{"formula": "Y9Mg5Ni4", "sg": "P4/mmm, no. 123", "xc": "r2SCAN meta-GGA", "unscreened plasma energy of free electrons [eV]": 2.41, "least unscreened plasma energy over polarisations [eV]": 2.08, "lowest plasmon [eV]": 12.06, "plasmonic quality −ε1/ε2 at 633 nm": 0.19, "sunlight absorbed by an opaque piece [%]": 41, "daylight through a 10 nm film [%]": 32}
{"formula": "W2NiB2", "sg": "P4/mbm, no. 127", "xc": "r2SCAN meta-GGA", "unscreened plasma energy of free electrons [eV]": 4.48, "least unscreened plasma energy over polarisations [eV]": 4.37, "sunlight absorbed by an opaque piece [%]": 42, "daylight through a 10 nm film [%]": 19, "width of hyperbolic range [eV]": 0.00, "mean interband ε2 from 800 to 2500 nm": 36}